Simulation summary

crystal & case & theory & remark & log10 of the net rate per site in s⁻¹ at 150 °C, ignoring competing reactions & log10 of the net rate per site in s⁻¹ at 250 °C, ignoring competing reactions & log10 of the net rate per site in s⁻¹ at 350 °C, ignoring competing reactions & log10 of the net rate per site in s⁻¹ at 450 °C, ignoring competing reactions \\
\hline
methylated amorphous SiO2 (a model of SiOCH), with 2.8 Si-CH3 and 1.4 OH per nm², carrying the product of O-H* + Ru(PhEt)(Et-chd) → O-Ru(PhEt)(Et-chd·H)* & reaction Ru(PhEt)(Et-chd·H)* + H2 → RuH(PhEt)(Et-chd·H)* + H* (with that H on an atom that held the fragment), in-plane cell area 1.45 nm², pressure of the gas 10 Pa & transition-state theory on ωB97M-V//r2SCAN+rVV10 & not checked against measurements; a by-product's leaving isn't counted; a lower path may exist; a product has no bond to the surface, and might desorb; one patch of a glass that a learned potential made; other bonds change too; the product can fall back, so it assumes a further step that takes 1 s; the slab may have a lower form & -10.8 & -8.2 & -6.6 & -6.8 \\